- HfTe (space group P-6m2, no. 187): r²SCAN+rVV10 magnetic moment 0.0 μ_B/atom
- Sr3TlN (space group P63/mmc, no. 194): r²SCAN+rVV10 density 5.26 g/cc, cohesive energy 3.23 eV atom⁻¹
- Pa5AlSb3 (space group P63/mcm, no. 193): r²SCAN+rVV10 density 11.51 g/cc, cohesive energy 5.63 eV atom⁻¹, density of states at the Fermi energy 1.514 per eV per atom
- CsNa2HSe2 (space group I4mm, no. 107): r2SCAN E_hull (compound itself excluded from the hull) 36 meV per atom
- TlScTe2 (space group P63/mmc, no. 194): r2SCAN calculated Eg (direct) 1.03 eV
- Sr2CaPd3P3 (space group P-62m, no. 189): r2SCAN ΔHf -1.1 eV atom⁻¹
- La2Hg2I (space group P63/mmc, no. 194): r²SCAN+rVV10 (remark: the magnetic order is undecided) magnetic moment 0.1 μ_B/atom
- BaIr2In6Ga3 (space group P6/mmm, no. 191): PBEsol bulk resistivity at room temperature 27 uOhm cm
- Rb2TiO3 (space group Cmcm): r2SCAN magnetic moment 0.0 μ_B/atom
- NaLiI3 (space group C2/m, no. 12): r²SCAN+rVV10 atomic volume 33 Å^3/atom
- PON (space group Cc, no. 9): HSE06 calculated Eg (direct) 7.28 eV
- Li2HgSnTe4 (space group I-4, no. 82), temperature: 300, carriers: electrons, doping: 19: strained cells' stresses (r²SCAN+rVV10) input longitudinal modulus for the AMSET calculation 41 GPa